First-principles data

| Compound | Case | Theory | Remark | Result |
|---|---|---|---|---|
| W (110), bare | reaction Mo(MeCp)(CO)2(NO) → Mo(MeCp)(CO)(NO)* + CO* (Mo(MeCp)(CO)2(NO) = dicarbonyl(methylcyclopentadienyl)(nitrosyl)molybdenum) at a full inhibitor layer of (dimethylamino)trimethylsilane (bound by SiMe3(NMe2) → SiC5H14N* + ½ H2; 2.0 per nm²), A = 1.48 nm² per cell | optB88-vdW//r2SCAN+rVV10 | not checked against measurements; other bonds change too; the inhibitors move aside, over an unknown barrier | ΔE_rxn (separated reactants → adsorbed products) -7.09 eV |
| bare Mo(110) | band of the rock of CH2 bonded to C and S (mixed with the rock of CH3 bonded to C; one mode per cell) at the reacting site after the step EtSH → SEt* + H* (EtSH dissociates at a bond to H), 1.1 nm² cell | r2SCAN+rVV10 | the product may have lower forms | relative contribution of the named vibration to the band 66 % |